DFT-PBEsol run on orthorhombic Al3CuTi2 (Cmmm) finished: average DOS within approximately ±0.2 eV of the Fermi level = 0.547 states/eV per atom, VRH shear modulus G = 78.59 GPa, Young's modulus E in the Hill approximation = 194.4 GPa, direction-averaged ω_p = 3.444 eV, ρ × λ (directional average) = 16.45 10⁻¹⁶ Ω m², Voigt-Reuss-Hill Poisson ratio ν_VRH = 0.237
DFT-HSE06 run on tetragonal BiLa2O2 (I4/mmm), biaxially strained by +0.8% in the (001) plane finished: average DOS within approximately ±0.2 eV of the Fermi level = 0.130 states/eV per atom, elastic strain energy = 1.356 meV atom⁻¹, average in-plane stress (σ_xx + σ_yy)/2 (tensile > 0) = 1.118 GPa
PBEsol+SOC run on AgSc4Zr (P4/mmm) finished: average DOS within approximately ±0.2 eV of the Fermi level = 1.518 states/eV per atom
BEEF-vdW run on tetragonal AuCuPbSe4Zn (I-4) finished: average DOS within approximately ±0.2 eV of the Fermi level = 0.492 states/eV per atom